DFT results

At the r²SCAN+U level, Ti2LiO4 (Imma, No. 74) shows a magnetic moment per atom of 0.00 μ_B/atom.

At the DFT (r2SCAN) level, LiCsAs2O6 (C2, No. 5) shows a magnetic moment per atom of 0.00 μ_B/atom.

At the DFT (r2SCAN) level, BiAgK (P63/mmc, No. 194) shows a magnetic moment per atom of 0.16 μ_B/atom.

At the DFT (r2SCAN) level, CrAsO3 (Pnma, No. 62) shows a magnetic moment per atom of 0.00 μ_B/atom.